Calculated properties

one He atom on free-standing monolayer h-BN with a triangular 16-atom hole (ten B and six N) whose 12 rim atoms are replaced by O, inequivalent top and bottom sides of the relaxed defect, top assigned to one of them by convention
functional: rev-vdW-DF2 on r²SCAN+rVV10 geometries
remark: r2SCAN+rVV10 missed its lab check on the few such cases measured
adsorption energy (in its physisorption well on the upper side, negative if bound): -0.016 eV

atomic H on the Si/Ti-terminated C54-TiSi2(131) surface, axes a < b < c, 1.4 H atoms/nm², most stable site
functional: rev-vdW-DF2
remark: this method missed its lab check on pure metals
adsorption energy (H taken from gaseous ½ H2, negative if exothermic): -0.28 eV

one H2 molecule on free-standing graphene with a divacancy whose 4 rim atoms each carry one H
functional: HSE06-D3(BJ) on r²SCAN+rVV10 geometries
remark: r2SCAN+rVV10 missed its lab check on the few such cases measured
adsorption energy (in its physisorption well, negative if bound): -0.075 eV

AlN (000-1) face covered with adsorbed hydrogen, reaction GaCH3(g) → GaCH3* (adsorption of a growth species), θ(H) = 3/4, in-plane cell area 1.00 nm²
functional: r²SCAN+rVV10
remark: not checked against measurements
adsorption energy (negative if bound): -1.29 eV

atomic S on the tetragonal WSi₂(112) surface terminated by Si, most favorable site, 1.2 S atoms nm⁻²
functional: BEEF-vdW on rescaled rev-vdW-DF2 geometries
remark: the same calculation in rev-vdW-DF2 missed its lab check on pure metals
adsorption energy (S taken from gaseous H2S minus H2, negative if exothermic): -1.25 eV

atomic B on the Si-terminated NbSi2(10-12) surface, 1.0 B atoms/nm², most stable site
functional: rev-vdW-DF2
remark: this method missed its lab check on pure metals
adsorption energy (B taken from gaseous BH3 minus 3/2 H2, negative if exothermic): -1.18 eV

S/Ru(10-11), most favorable site, 1.5 S atoms nm⁻²
functional: BEEF-vdW on rescaled rev-vdW-DF2 geometries
remark: the same calculation in rev-vdW-DF2 missed its lab check on pure metals
adsorption energy (S taken from gaseous H2S minus H2, negative if exothermic): -2.83 eV

P/W(100), most favorable site, 1.2 P atoms nm⁻²
functional: r²SCAN+rVV10 on rescaled rev-vdW-DF2 geometries
remark: the same calculation in rev-vdW-DF2 missed its lab check on pure metals
adsorption energy (P taken from gaseous PH3 minus 3/2 H2, negative if exothermic): -3.62 eV

one H2 molecule on free-standing monolayer 1H-MoS2 with a vacancy of one Mo and three of its S neighbours (cut from the upper face)
functional: HSE06-D3(BJ) on r²SCAN+rVV10 geometries
remark: r2SCAN+rVV10 missed its lab check on the few such cases measured; the defect has reconstructed, with an atom moved to another site
adsorption energy (in its physisorption well on the upper side, negative if bound): -0.112 eV

B/Rh(100), most favorable site, 1.7 B atoms nm⁻²
functional: BEEF-vdW on rescaled rev-vdW-DF2 geometries
remark: the same calculation in rev-vdW-DF2 missed its lab check on pure metals
adsorption energy (B taken from gaseous BH3 minus 3/2 H2, negative if exothermic): -2.04 eV

one Ne atom on free-standing monolayer 1H-MoS2 with two neighbouring S vacancies in the upper face
functional: rev-vdW-DF2 on r²SCAN+rVV10 geometries
remark: r2SCAN+rVV10 missed its lab check on the few such cases measured
adsorption energy (in its physisorption well on the upper side, negative if bound): -0.047 eV

Si/Pt(111), most favorable site, 2.1 Si atoms nm⁻²
functional: BEEF-vdW on rescaled rev-vdW-DF2 geometries
remark: the same calculation in rev-vdW-DF2 missed its lab check on pure metals
adsorption energy (Si taken from solid Si, negative if exothermic): -1.50 eV

S/Ti(0001), most favorable site, 1.9 S atoms nm⁻²
functional: rev-vdW-DF2
remark: this method missed its lab check on pure metals; magnetic, but relaxed without spin
adsorption energy (S taken from gaseous H2S minus H2, negative if exothermic): -3.46 eV

one N2 molecule on free-standing monolayer h-BN with a divacancy
functional: rev-vdW-DF2 on r²SCAN+rVV10 geometries
remark: r2SCAN+rVV10 missed its lab check on the few such cases measured; the molecule can also react with the sheet
adsorption energy (in its physisorption well, negative if bound): -0.112 eV

(111)B-oriented InAs with a clean 2×2 surface, reaction GaCH3(g) → GaCH3* (adsorption of a growth species), 1.92 nm² simulation cell
functional: rev-vdW-DF2//r²SCAN+rVV10
remark: not checked against measurements; includes a rearrangement of the surface
adsorption energy (negative if bound): -1.53 eV

one He atom on free-standing monolayer 1H-MoS2 with a vacancy of one Mo and all its six S neighbours
functional: rev-vdW-DF2 on r²SCAN+rVV10 geometries
remark: r2SCAN+rVV10 missed its lab check on the few such cases measured
adsorption energy (in its physisorption well, negative if bound): -0.024 eV

clean (110) face of GaSb, reaction InCH3(g) → InCH3* (adsorption of a growth species), 1.58 nm² simulation cell
functional: r²SCAN+rVV10
remark: not checked against measurements
adsorption energy (negative if bound): -1.88 eV

clean (111)A surface of GaAs with 2×2 reconstruction, reaction Sb2(g) → Sb2* (adsorption of a growth species), 1.66 nm² simulation cell
functional: r²SCAN+rVV10
remark: not checked against measurements
adsorption energy (negative if bound): -1.65 eV

clean Si(111)-(2×2) with adatoms, reaction GaCl(g) → GaCl* (adsorption of a growth species), 1.54 nm² simulation cell
functional: RPBE//r²SCAN+rVV10
remark: not checked against measurements; a bond of the slab itself opens
adsorption energy (negative if bound): -0.65 eV

one Ar atom on free-standing monolayer 1H-WS2 with a vacancy of one W and three of its S neighbours (cut from the upper face)
functional: RPBE-D3(0) on r²SCAN+rVV10 geometries
remark: r2SCAN+rVV10 missed its lab check on the few such cases measured; the defect has reconstructed, with an atom moved to another site
adsorption energy (in its physisorption well on the upper side, negative if bound): -0.148 eV
energy relative to the free gas (in its well within the opening): -0.144 eV

adatom of phosphorus on the CoSi₂(110) surface terminated by a mixed cobalt–silicon layer, most favorable site, 1.2 P atoms nm⁻²
functional: RPBE on rescaled rev-vdW-DF2 geometries
remark: the same calculation in rev-vdW-DF2 missed its lab check on pure metals
adsorption energy (P taken from gaseous PH3 minus 3/2 H2, negative if exothermic): -0.68 eV

one Ne atom on free-standing graphene with a divacancy whose 4 rim atoms each carry one H
functional: HSE06-D3(BJ) on r²SCAN+rVV10 geometries
remark: r2SCAN+rVV10 missed its lab check on the few such cases measured
adsorption energy (in its physisorption well, negative if bound): -0.037 eV